Simulation summary

According to r2SCAN, interstitial hydrogen atom at a 90° Shockley partial dislocation in cubic Si (silicon) in Fd-3m, no. 227 (Burgers vector 1/6⟨112⟩, line along ⟨110⟩, glide plane (111), core structure: glide set, with the single-period reconstruction, one defect per 15.4 Å of line) has a shortest interatomic distance to H at the core in charge state 0 of 1.49 Å, a Löwdin atomic charge of H at the dislocation core (defect charge state 0) of -0.08 e, a Hirshfeld-projected atomic moment of hydrogen at the dislocation core for defect charge 0 of 0.02 μ_B, a core-centre distance of the minimum-energy site, charge 0 of 0.2 Å and a percentage excess in Voronoi volume, in the pristine core, at its preferred site in charge state 0 of -0.7 %.